The point defect Co$_{\mathrm{Zn}}$ in ZnO (charge +1, spin 2, about Cs symmetry, nucleus: Co with 4 O at 1.86 to 1.89 Å, part of the defect and with the most spin) was studied in PBEsol on HSE06 geometries (remark: not checked against measurements; not a gapped ground state in this method), where its e²Qq/h (⁵⁹Co) equals 36.6 MHz. Within r²SCAN on HSE06 geometries, Co on Ga's site in InGaZnO4 (P2/m) (Ga and Zn ordered in rows, charge +1, spin 3/2, about Cs symmetry, nucleus: Co with 5 O at 1.84 to 1.96 Å, part of the defect and with the most spin) (remark: not checked against measurements; the ground state is unsure; the sign means little, as η is near 1) is found to have an e²Qq/h (⁵⁹Co) of 99.4 MHz. Within DD-PBE0 on HSE06 geometries, the point defect Co$_{\mathrm{Si}}$ in 4H-SiC (P6$_3$mc, #186) (4H polytype, charge -2, spin 3/2, on the hexagonal site of Si, about C3v symmetry, nucleus: Co with 4 C at 2.02 to 2.03 Å, part of the defect and with the most spin) (remark: not checked against measurements) is found to have an e²Qq/h (⁵⁹Co) of 0.17 MHz. Within PBEsol on HSE06 geometries, the point defect Co$_{\mathrm{Hf}}$ in monoclinic HfO$_2$ (P2$_1$/c, #14) (charge -1, spin 2, about C1 symmetry, nucleus: Co with 5 O at 1.92 to 2.26 Å, part of the defect and with the most spin) (remark: not checked against measurements; the sign means little, as η is near 1) is found to have an e²Qq/h (⁵⁹Co) of 149 MHz. Co$_{\mathrm{i}}$–Ge$_{\mathrm{Si}}$ in Si (charge +1, spin 1, about C2v symmetry, nucleus: Co with 9 Si at 2.42 to 2.75 Å and 1 Ge at 2.77 Å, part of the defect and with the most spin) was studied in DD-PBE0 on HSE06 geometries (remark: not checked against measurements), where its e²Qq/h (⁵⁹Co) equals 3.06 MHz. Interstitial Co in wurtzite GaN (P63mc) (charge +2, spin 3/2, about C3v symmetry, nucleus: Co with 3 N at 2.04 Å and 6 Ga at 2.32 to 2.58 Å, part of the defect and with the most spin) was studied in r²SCAN on HSE06 geometries (remark: not checked against measurements), where its e²Qq/h (⁵⁹Co) equals 94.6 MHz.